Calculated properties

| Formula | Space group | Case | Functional | Remark | Result |
|---|---|---|---|---|---|
| Sc₆ZnTe₂(101̄0) surface | P6̄2m | 13.3 Å film | r2SCAN | - | work function 3.5 eV |
| SrMg₂PtIn(100) surface | I4mm | 10.9 Å film | HSE06 | - | calculated band gap 0.0 eV |
| Mg2Si3O8 | C2/m | (110) surface, 9.4 Å film | HSE06 | - | calculated band gap 6.1 eV |
| La₂Au₃ZnGa₄ | P4̄m2 | In_{Ga} center (site 1 of 3), 1 in 16 | r2SCAN | - | substitution energy 0.2 eV |
| CaLa2O2 | - | (101) film, about 12 Å thick (on the ordered crystal's own axes), with Pr for the outermost La | PBEsol | - | density of states within about 0.2 eV of the Fermi level 1.615 states/eV per atom; spin polarisation near the Fermi level 48.73 %; largest spin moment on one atom 2.009 μB |
| ordered Cd₀.₂Zn₀.₈Te | Cm | - | sX-LDA | - | calculated smallest direct gap 1.707 eV |
| GaAlSe₃ | - | neutral Al_{Ga} center in a sheet, 60-atom cell | LDA | - | ionization potential 6.3 eV |
| Rb₂Ni₃S₄ | Fmmm | - | r2SCAN+rVV10 | doubtful: it includes the strain energy of another functional's geometry | energy of formation -0.9 eV per atom |
| LaSc₅Zn₄(101) surface | P4/mmm | 9.8 Å film | PBEsol | - | calculated band gap 0.0 eV |
| ordered Hg₀.₂Zn₀.₈S₀.₆Te₀.₄ | Cm | - | Stillinger-Weber (force field) | - | shear modulus (Hill average) 29.35 GPa; Young's modulus (Hill average) 78.92 GPa; Poisson's ratio (Hill average) 0.345; longitudinal speed of sound in a polycrystal 4.699 km/s; transverse speed of sound in a polycrystal 2.288 km/s; elastic Debye temperature 265.0 K |
| Mg2Au3Ag4 | C2/m | (100) surface, 8.7 Å film | r2SCAN+SOC | - | surface energy 1.1 J/m² |
| Zr₄Bi₃ | I4̄3d | neutral Zrᵢ center, 28-atom cell, Zr-rich | r2SCAN | - | defect formation energy 2.6 eV |
| Cd2Zn4S3Se3 | P3m1 | - | r2SCAN | - | lattice constant a 3.992 Å; lattice constant c 19.97 Å |
| Hf7C3 | R-3m | - | HISS | - | density of states within about 0.4 eV of the Fermi level 0.390 states/eV per atom |
| Zr4AsN2S | P-6m2 | (11-20) surface, 8.4 Å film | PET-OMat-S (machine-learned potential) | - | surface energy 1.6 J/m² |
| NiPt3O8 | P-3m1 | - | HSE06 | doubtful | mean electron mass 2.05 electron masses |
| ordered Zr₀.₂₅Ti₀.₇₅Pd₃ | P3̄m1 | - | HSE06 | - | density of states within about 0.4 eV of the Fermi level 0.256 states/eV per atom; energy of mixing from TiPd3 and ZrPd3 in the P63/mmc structure 8.199 meV/atom |
| CdSn3Te4 | P4/mmm | (110) surface, 12.4 Å film | HSE06 | doubtful: it includes the strain energy of another functional's geometry | surface energy 0.1 J/m² |
| Ga3N2P | Cmc21 | (110) surface, 10.2 Å film | MACE-MPA-0 (machine-learned potential) | - | surface energy 0.7 J/m² |
| Li3SbNi2O6 | C2/m | - | LDA+U | - | calculated band gap 2.8 eV |
| NaLi3Po4Se4S4 | C222 | - | PET-MAD-S 1.6 (machine-learned potential) | - | highest zone-centre vibration of the computed cell 264.2 cm⁻¹; energy of mixing from NaPoSeS and LiPoSeS in the I-4m2 structure -0.102 meV/atom |
| Mo₃Co | Pm3̄n | - | r2SCAN | - | density of states within about 0.4 eV of the Fermi level 0.871 states/eV per atom; spin polarisation near the Fermi level -17.55 %; largest spin moment on one atom 1.663 μB |
| BaSrSi | F4̄3m | neutral V_{Si} center, 24-atom cell | r2SCAN | - | mean outward shift of the defect site's first shell of neighbours 0.195 Å; largest shift of a host atom 0.461 Å |
| CsGeBiBr₆ | P312 | S_{Br} center, 1 in 18 | B3PW91 | - | calculated widest gap near the Fermi level 2.025 eV; calculated gap between filled and empty levels 1.487 eV; net spin moment of the cell 1 μB; largest spin moment on one atom 0.265 μB |